DFT results

formula	case	theory	shortest Si-Al distance from the solute [angstrom]	Bader charge of the Si solute [e]	Voronoi volume VV of solute Si [Å3]
Si-doped Σ3 (112)[1-10] symmetric tilt grain boundary of fcc Al	site of lowest segregation energy, one solute atom per 0.78 nm²	r²SCAN	2.66	-2.07	15.1